First-principles data

formula; symmetry; case; method; remark; result
outdiffusion of oxygen at the RuAl(100) surface with Al termination; -; the most weakly bound atom of an adsorbed layer of 5.6 O atoms/nm² (4 per cell), with the others left on the surface, from its most stable site 2.15 to 4.3 Å deep to that up to 2.15 Å deep; BEEF-vdW on rescaled rev-vdW-DF2 geometries; "not checked against measurements; the saddle leads to a state with another adatom moved; not the effective barrier, as the route passes a lower minimum that would trap the atom"; energy of the saddle point relative to the starting site, without zero-point energy 1.37 eV
dissociation of adsorbed MoCl₄ into adsorbed MoCl₃ and adsorbed Cl on the Si-terminated (110) surface of Mo₃Si precovered with 7.4 Cl per nm²; -; 1.35 nm² cell; harmonic transition-state theory on r2SCAN+rVV10//rev-vdW-DF2; "the same calculation in rev-vdW-DF2 missed its lab check on clean surfaces' barriers; the layer rearranges into a higher form than its reference, and a lower one may exist; may be too fast, as any rise to the separated fragments isn't counted"; "log₁₀ of the forward rate constant kf (s⁻¹) at 200 °C 9.4; log₁₀ of the forward rate constant kf (s⁻¹) at 300 °C 9.9; log₁₀ of the forward rate constant kf (s⁻¹) at 400 °C 10.2"
[Cu(C₆H₁₅NO₃)(H₂O)]2+ (solvent: water); -; "trigonal bipyramidal, doublet, ligand bound by 3 alcohol OH and 1 amine N, protonated at coordinated alcohol O ×3; ligand, in any protonation state: triethanolamine"; ωB97M-V/SMD//B3LYP-D4 with 12 explicit outer waters; -; total intrinsic atomic orbital (IAO) charge on the outer waters 0.38 e
(001)-oriented monoclinic HfO₂ between (001)-oriented Ti₃AlC electrodes; -; "Ti atom (bonded to 2 C at 2.12 to 2.17 Å, 1 O at 2.13 Å and 2 Al at 2.78 to 2.92 Å; bonded to the added C; in the electrode's outer plane) at interstitial C (0.5 Å outside the electrode's outer plane) in a stack"; r2SCAN ΔSCF; "atoms' shifts narrowly missed their lab check; one small model of the interface; the stack's own moments are left out"; "Ti 2p3/2 BE (vs. EF, calibrated to one measured line) 454.41 eV; Ti 2p core-level shift (CLS) referenced to the mean binding energy within the electrode in the absence of the defect 0.24 eV"
wz-AlN:Be,Ti with 25% Be and 25% Ti as percentages of all cation sites; -; stress-free, one quasi-random Al24Be12Ti12N48 cell, uniform polarization reversal through the layered hexagonal structure; HSE06 on r2SCAN+rVV10 geometries; not checked against measurements; ferroelectric switching barrier 107.7 meV per formula unit
monoclinic hafnium oxide; No. 14; Ca_Hf–Fᵢ pair, net spin 1 μB at charge -2 and 0 μB at charge -3, in a metastable form at charge -3; HSE06; "one charge is never the lowest (negative U); such values missed their lab check"; spectral width of the emission at T = 0 K (e⁻ capture, initial q = -2) 0.67 eV
an O vacancy near the interface of orthorhombic HfO2(100) on amorphous Al2O3; -; 2.1 Å into the orthorhombic HfO2 from interface 2, at a site bonded to 3 Hf; HSE06; one site in one model; "M_tot (spin) for charge state -1 1 μB; R_min(Hf-Hf) across the vacancy (charge -1) 3.26 Å; maximum on-site spin moment from Hirshfeld partitioning, on Hf, charge state -1 0.20 μB"
amorphous ternary oxide containing gallium and zinc in a mole ratio of 2 to 1; -; "Ga atom (with a share of the trapped electrons; neighbours O at 1.86, 1.88 and 2.03 Å; nearest metal Ga at 2.39 Å; 1.89 Å from the defect) at an O vacancy (charge 0; the missing O was bonded to 3 Ga; nearest metals Ga at 1.4 Å, Ga at 1.9 Å, Ga at 2.7 Å, Zn at 3.2 Å and Ga at 3.5 Å)"; LAK ΔSCF on r2SCAN geometries; "not checked against measurements; a learned potential made the glass"; Ga 2p binding energy relative to the average for gallium in the defect-free film -0.68 eV
adsorbed CH₃ on Al-terminated Al₃Ti(110) carrying 6.4 pre-adsorbed I per nm²; -; 1.4 nm² cell; r2SCAN+rVV10//rev-vdW-DF2; "the same calculation in rev-vdW-DF2 missed its lab check on clean surfaces; an adsorbed state may be short-lived; the layer has a lower arrangement that the search missed"; binding energy to the surface (negative if bound) -0.97 eV
planar-constrained hexagonal h-Al₀.₆₇Sc₀.₃₃N with 16.7% of the cations replaced by Y; -; clamped to the wurtzite phase's (0001) plane at +2% biaxial strain, one quasi-random Al24Sc16Y8N48 cell; HSE06 on r2SCAN+rVV10 geometries; not checked against measurements; relative energy with respect to the wurtzite film 93.4 meV per formula unit
amorphous ternary oxide containing indium and zinc in a mole ratio of 1 to 1; -; "In atom (bonded to 6 O; 3.99 Å from the defect) at interstitial H (charge -1; as a hydroxyl; nearest metals Zn at 2.5 Å, Zn at 2.5 Å, In at 2.6 Å, In at 2.9 Å and In at 3.1 Å)"; LAK on r2SCAN geometries; "such values missed their lab check, which had only other elements; a learned potential made the glass; it may ionize in a larger cell; metals trap two of the electrons, and in HSE06 such forms are almost never as stable as charge +1; includes a lasting rearrangement of the glass"; ¹¹⁵In NQCC (C_Q) 206 MHz
bare Al(111) surface; -; ordered monolayer of the phosphonic acid C2H7O3P (R-PO(OH)2 → RPO3H* + ½ H2, R = ethyl), 4.84 molecules per nm², 1 per cell; rev-vdW-DF2; "not checked against measurements; a thicker slab binds a little more weakly"; "reaction energy per molecule relative to the uncoated surface and gas-phase molecules (negative = favorable) -2.52 eV; area-normalized reaction energy with respect to the uncoated substrate and the vapor (negative values favorable) -12.2 eV/nm²"